Calculated properties

Crystal  Case  Theory  Remark  Result
(0001) face of beta-Si3N4 bearing 6.0 NH2 and 6.0 NH species per square nanometre  Si atom (in C2H7NSi; bonded to H and N, and to N of the surface) of the adsorbed product of the step N-SiH(NMe2)2* + H → N-SiH(NMe2)* + HNMe2 (earlier: SiH(NMe2)3 binds at N-H and loses NMe2 as HNMe2), surface coverage 0.67 nm⁻²  HSE06 ΔSCF on r2SCAN+rVV10 geometries  its lab check passed, but had no case like this; the product may have lower forms  Si 2p3/2 core-level binding energy (CLBE, from the surface's pre-adsorption vacuum level, aligned to one measured peak) 104.78 eV; silicon 2p3/2 core-electron binding energy shift (ΔCEBE) from the same level in the substrate 0.10 eV
bare NiSi(010), in the setting Pnma, whose b is the shortest axis  Si atom (bonded to 2 Cl, and to 2 Si of the surface) of intact adsorbed SiCl2, coverage 0.89 per nm²  r2SCAN ΔSCF on r2SCAN+rVV10 geometries  its lab check passed, but had no case like this; the thin slab distorts; the surface is metastable, as it has a lower form; at best metastable, as a reacted form is lower  binding energy of the Si 2p3/2 photoemission line (zero at the Fermi level, calibrated using one measured line) 100.73 eV; silicon 2p3/2 core-electron binding energy shift (ΔCEBE) from the same level in the substrate 1.16 eV; ΔBE_initial(Si 2p3/2) vs. substrate peak 0.80 eV; Si 2p3/2 final-state shift vs. the substrate line 0.36 eV
amorphous SiO2 with 4.1 OH groups/nm²  Si atom (in a molecule with no bond to the surface; bonded to F and 3 C) of intact adsorbed SiMe3F, surface coverage 0.69 nm⁻²  HSE06 ΔSCF on r2SCAN+rVV10 geometries  its lab check passed, but had no case like this; one small patch, and a learned potential made the glass; the surface is metastable, as it has a lower form  Si 2p3/2 core-level binding energy (CLBE, from the surface's pre-adsorption vacuum level, aligned to one measured peak) 106.62 eV; silicon 2p3/2 core-electron binding energy shift (ΔCEBE) from the same level in the substrate -2.29 eV
hydroxylated monoclinic ZrO2(-111) surface (4.5 bridging OH/nm²)  Si atom (bonded to O and 3 C) of intact adsorbed SiMe3(OMe), surface coverage 0.75 nm⁻²  PBEsol ΔSCF on r2SCAN+rVV10 geometries  its lab check passed, but had no case like this; a bond of the surface opens  Si 2p3/2 core-level binding energy (CLBE, from the surface's pre-adsorption vacuum level, aligned to one measured peak) 106.10 eV
(2×1)-reconstructed Si(100) surface with each dimer atom capped by one H  surface Si atom (bonded to 3 Si, and to Zr of the adsorbate; 0.2 Å above the adsorbate-free surface's top heavy atom) beside the adsorbed product of the step Si-H* + ZrCp(NMe2)3 → Si-Zr(C5H5)(NMe2)2* + HNMe2, surface coverage 0.85 nm⁻²  r2SCAN ΔSCF on r2SCAN+rVV10 geometries  its lab check passed, but had no case like this; the product may have lower forms  Si 2p3/2 core-level binding energy (CLBE, from the surface's pre-adsorption vacuum level, aligned to one measured peak) 103.49 eV; silicon 2p3/2 core-electron binding energy shift (ΔCEBE) from the same level in the substrate -0.36 eV; ΔBE_initial(Si 2p3/2) vs. substrate peak -0.36 eV; Si 2p3/2 final-state shift vs. the substrate line 0.00 eV
partially F-terminated AlN(0001) (three F to every four top Al atoms)  Si atom (bonded to 2 H and 2 Cl) of intact adsorbed SiH2Cl2, surface coverage 1.00 nm⁻²  PBEsol ΔSCF on r2SCAN+rVV10 geometries  its lab check passed, but had no case like this; the slab has an unscreened polarization field; the slab's own field lowers the top's lines by roughly 0.55 eV against the substrate's; at best metastable, as a reacted form is lower; a bond of the surface opens  Si 2p3/2 core-level binding energy (CLBE, from the surface's pre-adsorption vacuum level, aligned to one measured peak) 108.77 eV
fluorinated (001) surface of monoclinic HfO2 with a bridging F coverage of 7.6 nm⁻²  Si atom (in Cl3Si; bonded to 3 Cl, and to O of the surface) of reacted SiCl4 (split into Cl3Si (on Hf and O) and Cl (on Hf)), surface coverage 0.95 nm⁻²  r2SCAN ΔSCF on r2SCAN+rVV10 geometries  its lab check passed, but had no case like this; one of several forms of this termination; the surface is metastable, as it has a lower form; other products may be lower  Si 2p3/2 core-level binding energy (CLBE, from the surface's pre-adsorption vacuum level, aligned to one measured peak) 109.16 eV
clean (001)-oriented C54 TiSi2 surface  surface Si atom (bonded to 4 Ti and 2 Si, and to Sn of the adsorbate; level with the adsorbate-free surface's top heavy atom) beside intact adsorbed Sn(NMe2)4, surface coverage 0.64 nm⁻²  RPBE ΔSCF on r2SCAN+rVV10 geometries  its lab check passed, but had no case like this; the thin slab distorts; the surface is metastable, as it has a lower form; partly dissociated, with a bond stretched by over 18%; at best metastable, as a reacted form is lower  binding energy of the Si 2p3/2 photoemission line (zero at the Fermi level, calibrated using one measured line) 99.22 eV; silicon 2p3/2 core-electron binding energy shift (ΔCEBE) from the same level in the substrate 0.14 eV